[r²SCAN0] Tl2SnS3 (space group C2/m): enthalpy of formation = -0.53 eV/atom
[vdW-DF-cx] rutile MnF2 (space group P42/mnm): enthalpy of formation = -2.36 eV/atom [experiment: formation enthalpy = -190 kcal/mol (298 K)]
[DFT-PBEsol] CuInTe2 (space group I-42d): enthalpy of formation = -0.22 eV/atom [experiment: formation enthalpy = -107.1 kJ/mol]
[DFT (r2SCAN)] Bi4Ge3O12 (space group I-43d): enthalpy of formation = -1.59 eV/atom